With DFT-PBEsol, we obtain for orthorhombic CoCu₂S₄Sn in Fmm2 a longest distance from Co to its first shell of neighbours of 2.211 Å. With DFT (r2SCAN), we obtain for orthorhombic CoPW in Pnma (uniaxially strained by -1% along [010]) a longest distance from Co to its first shell of neighbours of 2.302 Å and a mean transverse strain of 0.331 %. Calculations on TiMoCoAl in Pmmm with DFT-PBE yield a longest distance from Co to its first shell of neighbours of 3.205 Å. With DFT-PBE, we obtain for orthorhombic B₂CoNi in Pmn2₁ (uniaxially strained by -1% along [100]) a longest distance from Co to its first shell of neighbours of 2.137 Å and a mean transverse strain of 0.335 %. Calculations on orthorhombic CoNiSi₂ in Pmn2₁ (-1% (100) biaxial strain) with DFT-PBE yield a longest distance from Co to its first shell of neighbours of 2.742 Å and a strain normal to the (100) plane of 1.785 %. With DFT-PBEsol, we obtain for FeCoMnNi in Pmmm a longest distance from Co to its first shell of neighbours of 2.450 Å. With DFT-PBE, we obtain for orthorhombic CoNiW₂ in Pmmm (+0.75% (001) biaxial strain) a longest distance from Co to its first shell of neighbours of 2.690 Å and a strain normal to the (001) plane of -0.447 %. With DFT-PBE, we obtain for monoclinic Co₄KNaSe₄ in C2/m (-1.5% (001) biaxial strain) a longest distance from Co to its first shell of neighbours of 2.365 Å and a strain normal to the (001) plane of 1.023 %. With DFT-PBEsol, we obtain for monoclinic CoNiPt₂ in Cm (uniaxially strained by -1.5% along [100]) a longest distance from Co to its first shell of neighbours of 2.701 Å and a mean transverse strain of 0.496 %. With DFT-PBEsol, we obtain for monoclinic Co₂GePt₂Si₃ in Pm (+1.2% (001) biaxial strain) a longest distance from Co to its first shell of neighbours of 2.929 Å and a strain normal to the (001) plane of -1.130 %. With DFT-PBEsol, we obtain for monoclinic CoCuZr₂ in Pm (uniaxially strained by -0.75% along [001]) a longest distance from Co to its first shell of neighbours of 2.746 Å. Calculations on Li2CoCl4 in Cmmm (-3% biaxial strain in the (001) plane) with DFT-PBE yield a longest distance from Co to its first shell of neighbours of 2.462 Å and a strain normal to the (001) plane of 1.435 %.